ScInAl₂N₄ (R3m, #160)
functional: PBEsol
atomic volume: 10.1 Å³/atom

ZrTiZn (P4/nmm)
functional: PBEsol
atomic volume: 17.6 Å³/atom

KLiMg₃O₄ (Cm, #8)
functional: HISS
electron band mass: 0.43 m0

LiInSSe (I2₁2₁2₁, #24), -1.5% strain applied along the [100] axis
functional: r2SCAN
a: 5.698 angstrom
b lattice parameter: 5.932 angstrom
c-axis lattice parameter: 11.54 angstrom
theoretical density: 3.963 g/cm3
mean nearest-neighbour distance: 2.480 angstrom
shortest bond length from Se to its first coordination sphere: 2.547 angstrom